Simulation summary

When Sr(PF<sub>6</sub>)F (P-1, no. 2) is calculated with r2SCAN, the frequency of the highest phonon mode is 933 1/cm, the highest zone-center longitudinal optical phonon frequency is 933 1/cm, the first moment of the normalized phonon density of states is 371 1/cm, the Θ<sub>D</sub> from the first moment of the phonon DOS is 711 K, the maximum phonon gap is 149 1/cm and the E<sub>ZPE</sub> is 69.0 meV per atom.

When TlAgUSe3 (Cmcm) is calculated with r2SCAN+rVV10, the frequency of the highest phonon mode is 195 1/cm.

When FePdO4 (I41md) is calculated with r2SCAN+U (remark: may be too low, without LO-TO splitting), the frequency of the highest phonon mode is 700 1/cm.

When SrZrO3 (Pnma) is calculated with r2SCAN, the frequency of the highest phonon mode is 787 1/cm, the first moment of the normalized phonon density of states is 300 1/cm, the Θ<sub>D</sub> from the first moment of the phonon DOS is 576 K, the maximum phonon gap is 160 1/cm, the E<sub>ZPE</sub> is 55.9 meV per atom and the heat capacity per unit mass at constant volume and 298 K is 0.451 kJ/(kg K).

When LiSr<sub>2</sub>NH<sub>2</sub> (Pnma, no. 62) is calculated with r2SCAN, the frequency of the highest phonon mode is 897 1/cm, the highest zone-center longitudinal optical phonon frequency is 897 1/cm, the first moment of the normalized phonon density of states is 391 1/cm, the Θ<sub>D</sub> from the first moment of the phonon DOS is 750 K, the maximum phonon gap is 30 1/cm and the E<sub>ZPE</sub> is 72.7 meV per atom.

When AgCd<sub>2</sub>AlO<sub>4</sub> (I-42m, no. 121) is calculated with r2SCAN (remark: may be too low, without LO-TO splitting), the frequency of the highest phonon mode is 755 1/cm.

When Heusler Pd<sub>2</sub>MnSn is calculated with r2SCAN, the frequency of the highest phonon mode is 194 1/cm, the first moment of the normalized phonon density of states is 122 1/cm, the Θ<sub>D</sub> from the first moment of the phonon DOS is 234 K, the maximum phonon gap is 7 1/cm, the E<sub>ZPE</sub> is 22.7 meV per atom and the heat capacity per unit mass at constant volume and 298 K is 0.250 kJ/(kg K).

When AgNO<sub>2</sub> (silver nitrite) (Imm2, no. 44) is calculated with r2SCAN+rVV10, the frequency of the highest phonon mode is 1350 1/cm and the highest zone-center longitudinal optical phonon frequency is 1350 1/cm.

We ran r2SCAN+rVV10 on In<sub>2</sub>PaBr<sub>6</sub> (P2<sub>1</sub>/c, no. 14) and found that its frequency of the highest phonon mode is 202 1/cm, its highest zone-center longitudinal optical phonon frequency is 202 1/cm, its first moment of the normalized phonon density of states is 80 1/cm, its Θ<sub>D</sub> from the first moment of the phonon DOS is 154 K, its maximum phonon gap is 55 1/cm and its E<sub>ZPE</sub> is 15.0 meV per atom.

When NiPd<sub>3</sub>O<sub>6</sub> (Cmmm, no. 65) is calculated with r2SCAN+U (remark: has imaginary modes; may be too low, without LO-TO splitting), the frequency of the highest phonon mode is 759 1/cm.

When Sc<sub>5</sub>As<sub>4</sub>Te (Immm, no. 71) is calculated with r2SCAN, the frequency of the highest phonon mode is 285 1/cm, the first moment of the normalized phonon density of states is 176 1/cm, the Θ<sub>D</sub> from the first moment of the phonon DOS is 337 K, the maximum phonon gap is 7 1/cm, the E<sub>ZPE</sub> is 32.7 meV per atom and the heat capacity per unit mass at constant volume and 298 K is 0.358 kJ/(kg K).

When Ta5Ge3 (I4/mcm) is calculated with r2SCAN, the frequency of the highest phonon mode is 301 1/cm, the first moment of the normalized phonon density of states is 167 1/cm, the Θ<sub>D</sub> from the first moment of the phonon DOS is 321 K, the maximum phonon gap is 17 1/cm, the E<sub>ZPE</sub> is 31.1 meV per atom and the heat capacity per unit mass at constant volume and 298 K is 0.167 kJ/(kg K).